Calculated properties

w-Al0.75Sc0.25N:La with La at 16.7% of cation sites, (0001) film at +1% biaxial strain, one quasi-random Al28Sc12La8N48 cell by r2SCAN meta-GGA (remark: the same calculation in r2SCAN+rVV10 missed its lab check) → high-frequency relative permittivity ε∞ perpendicular to c 5.65, ε∞ (E ∥ c) 5.76
wurtzite Al0.75Sc0.25N with Y on 16.7% of the cation sites, (0001) film at -2% biaxial strain, one quasi-random Al28Sc12Y8N48 cell by r2SCAN meta-GGA (remark: the same calculation in r2SCAN+rVV10 missed its lab check) → high-frequency relative permittivity ε∞ perpendicular to c 5.21, ε∞ (E ∥ c) 5.37
wz-Al0.75Sc0.25N with Zr and compensating vacancies on 6.25% and 2.08% of the cation lattice sites, respectively, (0001) film at -1% biaxial strain, one quasi-random Al32Sc12Zr3N48 cell by DFT (PBEsol) (remark: the same calculation in r2SCAN+rVV10 missed its lab check) → high-frequency relative permittivity ε∞ perpendicular to c 5.48, ε∞ (E ∥ c) 5.82
wurtzite AlN doped with Y (8.33% of all cation sites), with the dopants filling adjacent c-planes in sequence, stress-free, Al44Y4N48 cell by HSE06 hybrid DFT (remark: the same calculation in r2SCAN+rVV10 missed its lab check) → high-frequency relative permittivity ε∞ perpendicular to c 4.40, ε∞ (E ∥ c) 4.49
w-AlN:Sc with Sc at 41.7% of cation sites, (0001) film at -2% biaxial strain, one quasi-random Al28Sc20N48 cell by r2SCAN meta-GGA (remark: the same calculation in r2SCAN+rVV10 missed its lab check) → high-frequency relative permittivity ε∞ perpendicular to c 5.10, ε∞ (E ∥ c) 5.31
wurtzite-structure AlN containing 25 at.% magnesium and 12.5 at.% tantalum relative to total cations, (0001) film at 0% biaxial strain, one quasi-random Al30Mg12Ta6N48 cell by r2SCAN+rVV10 (remark: this method missed its lab check) → high-frequency relative permittivity ε∞ perpendicular to c 4.75, ε∞ (E ∥ c) 5.10
wurtzite AlN with Sc on 41.7% of the cation sites, stress-free, one quasi-random Al28Sc20N48 cell by DFT (PBEsol) (remark: the same calculation in r2SCAN+rVV10 missed its lab check) → high-frequency relative permittivity ε∞ perpendicular to c 5.60, ε∞ (E ∥ c) 5.96
wurtzite-structure AlN containing 4.17 at.% strontium and 4.17 at.% hafnium relative to total cations, stress-free, one quasi-random Al44Sr2Hf2N48 cell by r2SCAN+rVV10 (remark: this method missed its lab check) → high-frequency relative permittivity ε∞ perpendicular to c 4.45, ε∞ (E ∥ c) 4.64
w-AlN:In with In at 16.7% of cation sites, (0001) film at -2% biaxial strain, one quasi-random Al40In8N48 cell by r2SCAN meta-GGA (remark: the same calculation in r2SCAN+rVV10 missed its lab check) → high-frequency relative permittivity ε∞ perpendicular to c 4.51, ε∞ (E ∥ c) 4.78
w-AlN:Sc with Sc at 33.3% of cation sites, (0001) film at +1% biaxial strain, one quasi-random Al32Sc16N48 cell by DFT (PBEsol) (remark: the same calculation in r2SCAN+rVV10 missed its lab check) → high-frequency relative permittivity ε∞ perpendicular to c 5.42, ε∞ (E ∥ c) 5.77
wurtzite-structure AlN containing 16.7 at.% magnesium and 8.33 at.% tantalum relative to total cations, (0001) film at +3% biaxial strain, one quasi-random Al36Mg8Ta4N48 cell by r2SCAN+rVV10 (remark: this method missed its lab check) → high-frequency relative permittivity ε∞ perpendicular to c 4.64, ε∞ (E ∥ c) 4.90
wurtzite GaN with Ca on 16.7% of the cation sites and Hf on 16.7% of the cation sites, (0001) film at 0% biaxial strain, one quasi-random Ga32Ca8Hf8N48 cell by DFT-LDA (remark: the same calculation in r2SCAN+rVV10 missed its lab check) → high-frequency relative permittivity ε∞ perpendicular to c 6.24, ε∞ (E ∥ c) 6.38
wurtzite AlN with B on 4.17% of the cation sites and Y on 4.17% of the cation sites, stress-free, one quasi-random Al44B2Y2N48 cell by HSE06 hybrid DFT (remark: the same calculation in r2SCAN+rVV10 missed its lab check) → high-frequency relative permittivity ε∞ perpendicular to c 4.29, ε∞ (E ∥ c) 4.44
wurtzite GaN with Li on 8.33% of the cation sites and Nb on 8.33% of the cation sites, stress-free, one quasi-random Ga40Li4Nb4N48 cell by r2SCAN meta-GGA (remark: the same calculation in r2SCAN+rVV10 missed its lab check) → high-frequency relative permittivity ε∞ perpendicular to c 5.93, ε∞ (E ∥ c) 6.27
wz-Al0.75Sc0.25N with Si and compensating vacancies on 6.25% and 2.08% of the cation lattice sites, respectively, (0001) film at +3% biaxial strain, one quasi-random Al32Sc12Si3N48 cell by r2SCAN meta-GGA (remark: the same calculation in r2SCAN+rVV10 missed its lab check) → high-frequency relative permittivity ε∞ perpendicular to c 4.85, ε∞ (E ∥ c) 5.08
wurtzite Ga0.75Sc0.25N with La on 2.08% of the cation sites, stress-free, one quasi-random Ga35Sc12LaN48 cell by DFT (PBEsol) (remark: the same calculation in r2SCAN+rVV10 missed its lab check) → high-frequency relative permittivity ε∞ perpendicular to c 6.28, ε∞ (E ∥ c) 6.45
w-Al0.75Sc0.25N:Ga with Ga at 8.33% of cation sites, (0001) film at +2% biaxial strain, one quasi-random Al32Sc12Ga4N48 cell by DFT-LDA (remark: the same calculation in r2SCAN+rVV10 missed its lab check) → high-frequency relative permittivity ε∞ perpendicular to c 5.29, ε∞ (E ∥ c) 5.58
B4-type AlN with 16.7% of its cation sites occupied by La, columnar dopant ordering along the c axis, stress-free, Al40La8N48 cell by r2SCAN meta-GGA (remark: the same calculation in r2SCAN+rVV10 missed its lab check) → high-frequency relative permittivity ε∞ perpendicular to c 5.10, ε∞ (E ∥ c) 5.05
wurtzite AlN with Ti on 4.17% of the cation sites and C on 4.17% of the anion sites, stress-free, one quasi-random Al46Ti2C2N46 cell by DFT-LDA (remark: the same calculation in r2SCAN+rVV10 missed its lab check) → high-frequency relative permittivity ε∞ perpendicular to c 4.69, ε∞ (E ∥ c) 5.08
w-Al0.67Sc0.33N:Lu with Lu at 12.5% of cation sites, stress-free, one quasi-random Al26Sc16Lu6N48 cell by HSE06 hybrid DFT (remark: the same calculation in r2SCAN+rVV10 missed its lab check) → high-frequency relative permittivity ε∞ perpendicular to c 4.96, ε∞ (E ∥ c) 5.20
w-Al0.67Sc0.33N:Ga with Ga at 25% of cation sites, stress-free, one quasi-random Al20Sc16Ga12N48 cell by DFT (PBEsol) (remark: the same calculation in r2SCAN+rVV10 missed its lab check) → high-frequency relative permittivity ε∞ perpendicular to c 5.70, ε∞ (E ∥ c) 5.98
wurtzite-structure AlN containing 12.5 at.% zinc and 12.5 at.% zirconium relative to total cations, stress-free, one quasi-random Al36Zn6Zr6N48 cell by DFT-LDA (remark: the same calculation in r2SCAN+rVV10 missed its lab check) → high-frequency relative permittivity ε∞ perpendicular to c 5.35, ε∞ (E ∥ c) 5.65
wurtzite-structure GaN containing 8.33 at.% zinc and 4.17 at.% tantalum relative to total cations, stress-free, one quasi-random Ga42Zn4Ta2N48 cell by HSE06 hybrid DFT (remark: the same calculation in r2SCAN+rVV10 missed its lab check) → high-frequency relative permittivity ε∞ perpendicular to c 5.24, ε∞ (E ∥ c) 5.39
wurtzite-structure AlN containing 12.5 at.% beryllium and 12.5 at.% silicon relative to total cations, stress-free, one quasi-random Al36Be6Si6N48 cell by HSE06 hybrid DFT (remark: the same calculation in r2SCAN+rVV10 missed its lab check) → high-frequency relative permittivity ε∞ perpendicular to c 4.20, ε∞ (E ∥ c) 4.39